First-principles data

HSE06 with spin–orbit coupling gives orthorhombic PtZrGe [Pnma] a undoped carriers of each sign (300 K) of 8.3e+19 per cm³, a undoped carriers of each sign (600 K) of 1.3e+20 per cm³ and a undoped carriers of each sign (900 K) of 2.2e+20 per cm³.
r2SCAN with spin–orbit coupling gives monoclinic HgAg₂GeTeSe₃ [Cm] (remark: The undoped crystal's own electrons and holes change the coefficient by 10 μV/K or more up to 10¹⁹ per cm³ at 300 K, up to 10²⁰ at 600 K and up to 10²⁰ at 900 K, and the second set's often at heavier doping and lower temperature too. Those values, of which some even have their sign reversed, hang on the gap, and on giving electrons and holes the same relaxation time. r2SCAN usually makes a gap too narrow. HSE06 gives these bands a gap of 0.35 eV) a undoped carriers of each sign (300 K) of 1.5e+18 per cm³, a undoped carriers of each sign (600 K) of 7.1e+18 per cm³ and a undoped carriers of each sign (900 K) of 1.9e+19 per cm³.
r2SCAN with spin–orbit coupling gives monoclinic HgCu₂GeTeSe₃ [Cm] (remark: The undoped crystal's own electrons and holes change the coefficient by 10 μV/K or more up to 10¹⁹ per cm³ at 300 K, up to 10²⁰ at 600 K and up to 10²⁰ at 900 K, and the second set's often at heavier doping and lower temperature too. Those values, of which some even have their sign reversed, hang on the overlap, and on giving electrons and holes the same relaxation time. r2SCAN can close a real gap. HSE06 gives these bands a gap of 0.38 eV) a undoped carriers of each sign (300 K) of 7.2e+18 per cm³, a undoped carriers of each sign (600 K) of 2e+19 per cm³ and a undoped carriers of each sign (900 K) of 4.3e+19 per cm³.
HSE06 with spin–orbit coupling predicts that monoclinic Sb₂Se₃ [C2/m] has a undoped carriers of each sign (600 K) of 2.8e+16 per cm³ and a undoped carriers of each sign (900 K) of 8.5e+17 per cm³.
r2SCAN with spin–orbit coupling predicts that tetragonal ordered Sn₀.₈Ge₀.₂Se [I4] (remark: The undoped crystal's own electrons and holes change the coefficient by 10 μV/K or more up to 10¹⁹ per cm³ at 600 K and up to 10²⁰ at 900 K, and the second set's often at heavier doping and lower temperature too. Those values hang on the gap, and on giving electrons and holes the same relaxation time. r2SCAN usually makes a gap too narrow. HSE06 gives these bands a gap of 0.34 eV) has a undoped carriers of each sign (300 K) of 7.4e+16 per cm³, a undoped carriers of each sign (600 K) of 3.2e+18 per cm³ and a undoped carriers of each sign (900 K) of 1.7e+19 per cm³.
HSE06 with spin–orbit coupling predicts that tetragonal CdAg₂GeTe₄ [I4̄] has a undoped carriers of each sign (600 K) of 2.9e+16 per cm³ and a undoped carriers of each sign (900 K) of 6.2e+17 per cm³.
r2SCAN with spin–orbit coupling predicts that trigonal As₂Se₃ [P3̄m1] (remark: The undoped crystal's own electrons and holes change the coefficient by 10 μV/K or more up to 10¹⁸ per cm³ at 600 K and up to 10¹⁹ at 900 K, and the second set's often at heavier doping and lower temperature too. Those values, of which some even have their sign reversed, hang on the gap, and on giving electrons and holes the same relaxation time. r2SCAN usually makes a gap too narrow. HSE06 gives these bands a gap of 0.83 eV) has a undoped carriers of each sign (600 K) of 2e+17 per cm³ and a undoped carriers of each sign (900 K) of 3.4e+18 per cm³.
HSE06 with spin–orbit coupling predicts that monoclinic NbLi₂O₃ [C2/m] has a undoped carriers of each sign (900 K) of 2e+16 per cm³.